{"compound": "Al6CuRu5", "space_group": "P-3m1", "system": "spin-orbit: if heavy", "method": "linear response in r²SCAN", "r2SCAN e-ph coupling parameter λ (incl. SOC correction, if any)": 0.20}
{"compound": "BaNi2P3", "space_group": "Cmcm", "method": "linear response in r²SCAN", "r2SCAN e-ph coupling parameter λ (incl. SOC correction, if any)": 0.35}
{"compound": "Sc3Ni4Si4", "space_group": "Immm", "method": "linear response in r²SCAN", "r2SCAN e-ph coupling parameter λ (incl. SOC correction, if any)": 0.26}
{"compound": "Rh5Ru3", "space_group": "Pmm2", "method": "linear response in r²SCAN", "r2SCAN e-ph coupling parameter λ (incl. SOC correction, if any)": 0.50}
{"compound": "Zn4La", "space_group": "Cmcm", "method": "linear response in r²SCAN", "r2SCAN e-ph coupling parameter λ (incl. SOC correction, if any)": 0.53}
{"compound": "Ga2La2Se", "space_group": "R-3m", "method": "linear response in r²SCAN", "r2SCAN e-ph coupling parameter λ (incl. SOC correction, if any)": 0.31}